Computed values

Within PBEsol, a sheet of Hf3NbSe8 is found to have a formation energy per atom of -1.16 eV atom⁻¹.
SnCSi (P3m1) was studied in PBE, where its formation energy per atom equals 0.59 eV atom⁻¹.
CsPbBr3 (I4/mcm) was studied in SCAN (remark: doubtful: it includes the strain energy of another functional's geometry), where its formation energy per atom equals -1.55 eV atom⁻¹.
Within PET-MAD-S 1.6 (machine-learned potential), orthorhombic ordered Ta0.5Nb0.5W (Pmmm) is found to have a formation energy per atom of -0.05 eV atom⁻¹.
tetragonal Pb2LiKCl6 (P4/mmm) was studied in LDA, where its formation energy per atom equals -1.35 eV atom⁻¹.
Ga4Te3Se (P3m1) was studied in PBE+D3(BJ), where its formation energy per atom equals -0.36 eV atom⁻¹.
orthorhombic ordered Hf0.75Zr0.25S2 (Amm2) was studied in PBE (remark: doubtful: it includes the strain energy of another functional's geometry), where its formation energy per atom equals -1.37 eV atom⁻¹.
tetragonal ordered Hf0.5Ti0.5N (P4/nmm) was studied in MACE-MPA-0 (machine-learned potential), where its formation energy per atom equals -1.79 eV atom⁻¹.
In the lab, GaAs (F-43m) shows a formation enthalpy of -17 kcal/mol (298 K). Within r²SCAN, cubic gallium arsenide (remark: doubtful: it includes the strain energy of another functional's geometry) is found to have a formation energy per atom of -0.46 eV atom⁻¹.
rhombohedral CdNiMn2Sb2 (R3m) was studied in MACE-MPA-0 (machine-learned potential), where its formation energy per atom equals 0.07 eV atom⁻¹.
Within r²SCAN, AlCo6P4 (P-6m2) is found to have a formation energy per atom of -0.47 eV atom⁻¹.
Within PBE, Fe4IrPb7 (Cm) is found to have a formation energy per atom of 0.28 eV atom⁻¹.